With r²SCAN, we obtain for CrV4 [R-3m] a bare intraband plasma frequency ħω_p of 5.46 eV, a minimum principal-axis bare plasma energy ħω_p,min of 5.22 eV, an energy of the lowest-lying plasmon of 10.55 eV, a solar absorptance of an opaque sample of 37 %, a visible transmittance T_vis at a film thickness of 10 nm of 18 % and an energy width ΔE of the hyperbolic window of 0.00 eV.
With r²SCAN, we obtain for Au3Mg6Ba2 [P-62m] a bare intraband plasma frequency ħω_p of 3.88 eV, a minimum principal-axis bare plasma energy ħω_p,min of 3.49 eV, an energy of the lowest-lying plasmon of 8.91 eV, a −Re(ε)/Im(ε) at a wavelength of 633 nm of 1.5, a solar absorptance of an opaque sample of 25 % and a visible transmittance T_vis at a film thickness of 10 nm of 38 %.
With r²SCAN, we obtain for RuY3 [Cmcm] a bare intraband plasma frequency ħω_p of 2.59 eV, a minimum principal-axis bare plasma energy ħω_p,min of 2.03 eV, an energy of the lowest-lying plasmon of 11.88 eV, a solar absorptance of an opaque sample of 43 %, a visible transmittance T_vis at a film thickness of 10 nm of 24 % and an energy width ΔE of the hyperbolic window of 0.00 eV.
Calculations on Rh5Sr2As4 [Fmmm] with r²SCAN yield a bare intraband plasma frequency ħω_p of 3.19 eV, a minimum principal-axis bare plasma energy ħω_p,min of 1.99 eV, an energy of the lowest-lying plasmon of 16.85 eV, a −Re(ε)/Im(ε) at a wavelength of 633 nm of 0.03, a solar absorptance of an opaque sample of 47 % and a visible transmittance T_vis at a film thickness of 10 nm of 35 %.
With r²SCAN, we obtain for Sr2Cu2In [Cmmm] a bare intraband plasma frequency ħω_p of 4.74 eV, a minimum principal-axis bare plasma energy ħω_p,min of 4.20 eV, an energy of the lowest-lying plasmon of 10.13 eV, a −Re(ε)/Im(ε) at a wavelength of 633 nm of 1.0, a solar absorptance of an opaque sample of 35 % and a visible transmittance T_vis at a film thickness of 10 nm of 49 %.
With r²SCAN, we obtain for Al5Ag12Ba2 [R-3m] a bare intraband plasma frequency ħω_p of 3.94 eV, a minimum principal-axis bare plasma energy ħω_p,min of 3.77 eV, an energy of the lowest-lying plasmon of 8.84 eV, a −Re(ε)/Im(ε) at a wavelength of 633 nm of 0.80, a solar absorptance of an opaque sample of 30 % and a visible transmittance T_vis at a film thickness of 10 nm of 31 %.
Calculations on NiVP2 [Pnma] with r²SCAN yield a bare intraband plasma frequency ħω_p of 2.85 eV, a minimum principal-axis bare plasma energy ħω_p,min of 2.40 eV, an energy of the lowest-lying plasmon of 21.82 eV, a solar absorptance of an opaque sample of 48 %, a visible transmittance T_vis at a film thickness of 10 nm of 23 % and an energy width ΔE of the hyperbolic window of 0.00 eV.
With r²SCAN, we obtain for AuHf3C [Pm-3m] a bare intraband plasma frequency ħω_p of 3.28 eV, an energy of the lowest-lying plasmon of 10.05 eV, a solar absorptance of an opaque sample of 54 %, a visible transmittance T_vis at a film thickness of 10 nm of 26 % and a ⟨ε2^inter⟩ (800–2500 nm) of 10.